Simulation summary

With DFT (r2SCAN), we obtain for La2Ir4Sn3Ge (P-4m2) an unscreened Drude plasma energy of 3.48 eV, a lowest unscreened intraband plasma energy over electric-field directions of 1.86 eV, a lowest bulk plasmon energy of 14.65 eV, a quasi-static Q_LSPR (−ε1/ε2) at 633 nm of 0.07, a solar absorptance of an opaque sample of 45 % and a visible light transmittance of a 10 nm film of 31 %.
With DFT (r2SCAN), we obtain for monoclinic Ca2PdAs (P21/m, monoclinic) a volume per atom of 23.9 Å³/atom.
With DFT (r2SCAN), we obtain for rhombohedral MnAuS2 (R-3m, rhombohedral) a calculated band gap of 0.00 eV.
With DFT (r2SCAN), we obtain for Pb4TiO6 (Cc) an elastic tensor component C44 of 14.0 GPa, an elastic tensor component C55 of 19.8 GPa, an elastic tensor component C66 of 10.3 GPa, an elastic tensor component C15 of -4.8 GPa, an elastic tensor component C25 of -1.4 GPa and an elastic tensor component C35 of -1.7 GPa.
Calculations on hexagonal BaCdOSe (P63mc, hexagonal) with r2SCAN+rVV10 yield a ΔE_hull of 0.0 meV/atom, an E_coh of 4.17 eV atom⁻¹ and a density ρ of 5.73 g cm⁻³.
Calculations on monoclinic CaNiCu11 (C2/m, monoclinic) with DFT (r2SCAN) yield a Ca 3d partial density of states at the Fermi level per eV per Ca atom of 0.28, a Ni 3d partial density of states at the Fermi level per eV per Ni atom of 0.67 and a Cu 3d partial density of states at the Fermi level per eV per Cu atom of 0.11.
Calculations on Ni2ZnIn2 (P-3m1) with DFT (r2SCAN) yield an interband imaginary permittivity ε″ at 0.5 eV of 32, an interband imaginary permittivity ε″ at 0.75 eV of 13, an interband imaginary permittivity ε″ at 1 eV of 11, an interband imaginary permittivity ε″ at 1.25 eV of 18, an interband imaginary permittivity ε″ at 1.5 eV of 14 and an interband imaginary permittivity ε″ at 2 eV of 15.
With r2SCAN+U, we obtain for Sr2Fe2O5 (Fmmm) a ΔE_hull of 27 meV/atom and a density ρ of 4.94 g cm⁻³.